{"formula": "K3GaV2O8", "sg": "No. 164", "xc": "r²SCAN+rVV10", "formation energy [eV per atom]": -2.47}
{"formula": "Zn15Si17As16P16", "sg": "No. 5", "case": "spin-unpolarized", "xc": "r²SCANh", "formation energy [eV per atom]": -0.31}
{"formula": "BaRh2Bi2", "sg": "No. 11", "xc": "r²SCAN+rVV10", "formation energy [eV per atom]": -0.52}
{"formula": "delafossite copper aluminum oxide", "sg": "No. 166", "xc": "r2SCAN", "formation energy [eV per atom]": -2.30}
{"formula": "anticotunnite cesium selenide", "xc": "r²SCAN+rVV10", "formation energy [eV per atom]": -1.32}
{"formula": "Sr2SiSe4", "sg": "No. 14", "xc": "r²SCAN+rVV10", "formation energy [eV per atom]": -1.62}
{"formula": "Ba3Zn3(TeO6)(PO4)2", "sg": "P321", "xc": "r2SCAN", "formation energy [eV per atom]": -2.43}
{"formula": "Cu4CdSi2S7", "sg": "No. 9", "xc": "r2SCAN", "formation energy [eV per atom]": -0.59}
{"formula": "ScRhZn", "sg": "No. 63", "xc": "r2SCAN", "formation energy [eV per atom]": -0.75}
{"formula": "Ba2Sb2O7", "sg": "Imma", "xc": "HSE06", "formation energy [eV per atom]": -2.06}
{"formula": "TmY3Bi8Ta4O28", "sg": "No. 10", "xc": "r2SCAN", "formation energy [eV per atom]": -2.48}
{"formula": "Li8Te2O9", "sg": "No. 2", "xc": "r2SCAN", "formation energy [eV per atom]": -1.85}